First-principles data

Zn4Pd6SnPb (C2/m); r2SCAN meta-GGA; Zn-site bond length averaged over the 14 nearest neighbours: 2.894 Å